{"formula": "tetragonal PdK2Cl4", "sg": "P4/mmm", "xc": "DFT-r2SCAN", "lattice constant a [Å]": 7.062, "lattice constant c [Å]": 4.080, "density [g/cm³]": 2.664, "mean distance to the nearest neighbour [Å]": 2.578, "shortest distance from Pd to its first shell of neighbours [Å]": 2.317, "longest distance from Pd to its first shell of neighbours [Å]": 2.317, "experiment": "a = 7.04, c = 4.1 Å (tetragonal), density = 2.67 g/cm³ (298 K)"}
{"formula": "Cr3SiO8", "sg": "Pmmm", "xc": "DFT-PBE", "lattice constant a [Å]": 2.850, "lattice constant b [Å]": 6.232, "lattice constant c [Å]": 6.265, "density [g/cm³]": 4.657, "mean distance to the nearest neighbour [Å]": 1.864, "shortest distance from O to its first shell of neighbours [Å]": 1.833}